Calculated properties

* ThGeF8 (P4/nbm): r2SCAN+rVV10 magnetization M 0.0 μB per atom